Simulation summary

Q: What does CCSD(T)//PBE0-D3(BJ) give for the gas-phase reaction Mn(MeCp)(CO)3 + NH3 → Mn(NH2)(CO)3 + MeCpH (remark: not checked against measurements; the saddle lies below the separated products; the barrier from the reactants' complex may be much higher)?
A: The enthalpy of activation at 298 K (one step, relative to separated reactants) is 241.8 kJ mol⁻¹.

Task: estimate the PBE0-D3(BJ)//ωB97X-D3(BJ) result for the gas-phase oxidative addition Ir(C2H4)Cp + H2O → IrH(C2H4)Cp(OH) (remark: the same calculation in ωB97M-V missed its lab check on activation energies).
Answer: enthalpy of activation at 298 K (singlet pathway, from separated reactants) 2.2 kJ mol⁻¹

Task: estimate the CCSD(T)//PBE0-D3(BJ) result for the gas-phase reaction InCl2(NHiPr) → InHCl2 + HN=CMe2 (remark: not checked against measurements).
Answer: enthalpy of activation at 298 K (one step) 136.3 kJ mol⁻¹

Task: estimate the CCSD(T)//PBE0-D3(BJ) result for the gas-phase reaction Ti(OMe)4 → TiH(OMe)3 + HCHO (remark: not checked against measurements; the saddle lies below the separated products).
Answer: enthalpy of activation at 298 K (one step) 225.6 kJ mol⁻¹

Q: What does r²SCAN-D4//ωB97X-D3(BJ) give for the gas-phase reaction Hf(CH3O)(MeCp)2(CH3) + Si(NH2)4 → Hf(CH3O)(MeCp)2(NH2) + Si(CH3)(NH2)3 (second reactant: a molecular model of an amino group; surface modeled: silicon nitride) (remark: not checked against measurements; another of the model's groups binds in the highest saddle, which may lie too low; part of the path wasn't followed, so the barrier may be higher)?
A: The enthalpy of activation at 298 K (singlet pathway, from separated reactants) is 103.1 kJ mol⁻¹.

Task: estimate the PBE0-D3(BJ) result for the gas-phase reaction VEt4 + H2O → VEt3(OH) + C2H6 (remark: not checked against measurements; the barrier from the reactants' complex may be much higher).
Answer: enthalpy of activation at 298 K (one step, relative to separated reactants) 28.2 kJ mol⁻¹ and entropy of activation at 298 K and 1 bar (elementary step, from separated reactants) -168 J/(mol K)

Q: What does ωB97M-V//PBE0-D3(BJ) give for the gas-phase reaction Ti(MeCp)(NMe2)3 → Ti(MeCp)H(NMe2)2 + MeN=CH2 (remark: not checked against measurements)?
A: The enthalpy of activation at 298 K (one step) is 208.6 kJ mol⁻¹, the activation Gibbs energy ΔG‡ at 298 K and 1 bar for a single step is 216 kJ mol⁻¹, the activation Gibbs energy ΔG‡ at 500 K and 1 bar for a single step is 220 kJ mol⁻¹ and the activation Gibbs energy ΔG‡ at 700 K and 1 bar for a single step is 223 kJ mol⁻¹.

Task: estimate the PBE0-D3(BJ) result for the gas-phase reaction Rh(hfac)(CO)2 + H2 → RhH(CO)2 + Hhfac (hfac: hexafluoroacetylacetonato) (remark: not checked against measurements; the saddle lies below the separated products; oxidative addition wasn't searched).
Answer: enthalpy of activation at 298 K (one step, relative to separated reactants) 93.8 kJ mol⁻¹ and entropy of activation at 298 K and 1 bar (elementary step, from separated reactants) -97 J/(mol K)

Q: What does ωB97M(2)//PBE0-D3(BJ) give for the gas-phase reaction AlH2(CH3) → Al(CH3) + H2 (remark: the same calculation in ωB97M-V missed its lab check on main-group barriers)?
A: The activation enthalpy at 298 K (one step) is 295.4 kJ mol⁻¹.

Task: estimate the r²SCAN-D4//PBE0-D3(BJ) result for the gas-phase reaction SeHEt → SeH2 + C2H4 (remark: not checked against measurements).
Answer: enthalpy of activation at 298 K (one step) 230.4 kJ mol⁻¹

Task: estimate the r²SCAN-D4//ωB97X-D3(BJ) result for the gas-phase protolysis Al(CH3)3 + HI → Al(CH3)2I + CH4 (remark: the same calculation in ωB97M-V missed its lab check on activation energies).
Answer: enthalpy of activation at 298 K (singlet pathway, from separated reactants) -16.7 kJ mol⁻¹

Q: What does ωB97M-V//PBE0-D3(BJ) give for the gas-phase reaction SiCl3(NHEt) → SiCl3(NH2) + C2H4 (remark: not checked against measurements)?
A: The enthalpy of activation at 298 K (one step) is 308.5 kJ mol⁻¹, the activation Gibbs energy ΔG‡ at 298 K and 1 bar for a single step is 309 kJ mol⁻¹, the activation Gibbs energy ΔG‡ at 500 K and 1 bar for a single step is 309 kJ mol⁻¹ and the activation Gibbs energy ΔG‡ at 700 K and 1 bar for a single step is 308 kJ mol⁻¹.

Q: What does ωB97M(2)//PBE0-D3(BJ) give for the gas-phase reaction BH2(OEt) → BH2(OH) + C2H4 (remark: not checked against measurements)?
A: The enthalpy of activation at 298 K (one step) is 268.6 kJ mol⁻¹.

Task: estimate the PBE0-D3(BJ)//ωB97X-D3(BJ) result for SiH₂I₂ + Si₂H₆ → SiH₃SiHI₂ + SiH₄ (silylation, gas phase) (remark: not checked against measurements).
Answer: enthalpy of activation at 298 K (singlet pathway, from separated reactants) 213.3 kJ mol⁻¹

Task: estimate the r²SCAN-D4//ωB97X-D3(BJ) result for RuOF₄ + HCl → RuOClF₃ + HF (gas-phase protonolysis) (remark: the same calculation in ωB97M-V missed its lab check on activation energies; part of the path wasn't followed, so the barrier may be higher).
Answer: enthalpy of activation at 298 K (singlet pathway, from separated reactants) 20.1 kJ mol⁻¹

Q: What does ωB97M(2)//PBE0-D3(BJ) give for the gas-phase reaction HfCl3(NMe2) → HfHCl3 + MeN=CH2 (remark: not checked against measurements; the saddle lies below the separated products)?
A: The enthalpy of activation at 298 K (one step) is 189.1 kJ mol⁻¹.

Q: What does ωB97M-V give for the gas-phase reaction NbI5 + NH3 → NbI4(NH2) + HI (remark: not checked against measurements; the barrier from the reactants' complex may be much higher)?
A: The enthalpy of activation at 298 K (one step, relative to separated reactants) is 36.9 kJ mol⁻¹, the one-step Gibbs activation energy at 298 K and 1 bar with respect to the free reactants is 82 kJ mol⁻¹, the one-step Gibbs activation energy at 500 K and 1 bar with respect to the free reactants is 114 kJ mol⁻¹, the one-step Gibbs activation energy at 700 K and 1 bar with respect to the free reactants is 145 kJ mol⁻¹ and the entropy of activation at 298 K and 1 bar (elementary step, from separated reactants) is -151 J/(mol K).

Q: What does PBE0-D3(BJ) give for the gas-phase reaction TiF4 + NH3 → TiF3(NH2) + HF (remark: not checked against measurements; the saddle lies below the separated products; the barrier from the reactants' complex may be much higher)?
A: The enthalpy of activation at 298 K (one step, relative to separated reactants) is 70.6 kJ mol⁻¹ and the entropy of activation at 298 K and 1 bar (elementary step, from separated reactants) is -132 J/(mol K).

Task: estimate the ωB97M-V//ωB97X-D3(BJ) result for RuF₅ + N₂H₄ → Ru(NH₂NH)F₄ + HF (gas-phase protonolysis) (remark: this method missed its lab check on activation energies).
Answer: Δ‡H at 298 K (quartet path, vs. separated reactants) -119.3 kJ mol⁻¹

Q: What does RPBE//PBE0-D3(BJ) give for the gas-phase reaction Al(N(CH3)2)2Cl → AlH(N(CH3)2)Cl + CH3NCH2 (remark: the same calculation in ωB97M-V missed its lab check on main-group barriers)?
A: The activation enthalpy at 298 K (one step) is 154.8 kJ mol⁻¹.

Task: estimate the r²SCAN-D4//PBE0-D3(BJ) result for the gas-phase reaction Si(NiPr2)(OMe)3 → SiH(OMe)3 + iPrN=CMe2 (remark: not checked against measurements).
Answer: enthalpy of activation at 298 K (one step) 263.6 kJ mol⁻¹

Task: estimate the ωB97M(2)//PBE0-D3(BJ) result for the gas-phase reaction Ir(iPr-amd)(CO)2 + NH3 → Ir(NH2)(CO)2 + HiPr-amd (iPr-amd: N,N'-diisopropylacetamidinato) (remark: not checked against measurements; the saddle lies below the separated products; the barrier from the reactants' complex may be much higher).
Answer: enthalpy of activation at 298 K (one step, relative to separated reactants) 10.6 kJ mol⁻¹

Q: What does PW6B95-D3(BJ)//ωB97X-D3(BJ) (ωB97X-V for some structures) give for the gas-phase reaction Ru(C6H6) + C6H5OH → RuH(OC6H5)(C6H6) (second reactant: a molecular model of a phenolic hydroxyl; surface modeled: an oxidised carbon mask, or a resist) (remark: not checked against measurements; another of the model's groups binds in the highest saddle, which may lie too low)?
A: The enthalpy of activation at 298 K (singlet pathway, from separated reactants) is -49.3 kJ mol⁻¹.

Q: What does CCSD(T)//PBE0-D3(BJ) give for the gas-phase reaction SiH3CH3 → CH4 + SiH2 (remark: the same calculation in ωB97M-V missed its lab check on main-group barriers)?
A: The activation enthalpy at 298 K (one step) is 299.4 kJ mol⁻¹.